Calculated properties

compound; space group; system; method; lowest stable charge [e]
zinc-blende BP; F-43m; Ag on B's site; DD-RSH-CAM; -1